Computed values

Q: What does r²SCAN+D4 give for Bi1 Sb1 (space group Cmc2₁, #36)?
A: The calculated smallest direct bandgap minus fundamental bandgap of an isolated layer is 0.15 eV, the single-layer E_vac − E_VBM (E_vac − EF for a metal) is 4.21 eV, the ΔE_vac across an isolated layer is 0.00 eV, the calculated band gap increase from bulk to freestanding monolayer is 0.14 eV and the net magnetic moment per unit area of a freestanding monolayer is 0 μB per nm².